Simulation summary

At the LAK with a full core hole on r2SCAN geometries level, an O atom (neighbours Zn at 1.94 Å (which has 4 O), In at 2.07 Å (6 O), In at 2.18 Å (6 O), In at 2.34 Å (6 O); 3.59 Å from the defect) at an O vacancy (charge +2; the missing O was bonded to 2 Ga and 1 Zn; nearest metals Zn at 1.9 Å, Ga at 2.1 Å, Ga at 2.7 Å, In at 3.6 Å and Ga at 3.8 Å) in amorphous form of InGaZnO4 (1 eV broadening, energy scale calibrated to ZnO's measured peak) (remark: not checked against measurements; a learned potential made the glass; includes a lasting rearrangement of the glass) shows an absolute height of the 1st of 4 peaks in the oxygen K-edge absorption spectrum of 0.97 Mb, an O K-edge absorption cross section at the 2nd of 4 peaks of 0.90 Mb, an O K-edge XANES intensity at the top of peak 3 of 4 (as a cross section) of 0.67 Mb and an O K-edge absorption cross section at the 4th of 4 peaks of 0.38 Mb.